Simulation summary

## Mn3FePt2Ni6 (Pmm2), Zn substituting for Mn (next to 1 Fe, 8 Ni and 3 Pt), 1 in 6
GGA-PBEsol results
near-Fermi-level density of states (DOS, window half-width ≈ 0.4 eV): 1.056 states/eV per atom
near-E_F spin polarization: 11.29 %
total spin magnetic moment of the cell: 28.11 μB
highest spin moment of any atom: 3.261 μB

## Sr4TaTi3O12 (Im-3m), neutral Ti vacancy, 40-atom cell
HSE results
near-Fermi-level density of states (DOS, window half-width ≈ 0.4 eV): 0.301 states/eV per atom

## IrCoNi2Al4 (I4mm), neutral Al vacancy (site 1 of 2), 32-atom cell
HSE results
near-Fermi-level density of states (DOS, window half-width ≈ 0.4 eV): 0.290 states/eV per atom

## Ni4BaO8 (R-3m), tungsten incorporated on the nickel sublattice (site 1 of 2), W doping level: 25%
r2SCAN+rVV10 results
remark: doubtful: the average over energy may be far from the value at the Fermi level itself, and can even change the other way
near-Fermi-level density of states (DOS, window half-width ≈ 0.4 eV): 0.235 states/eV per atom
near-E_F spin polarization: 97.81 %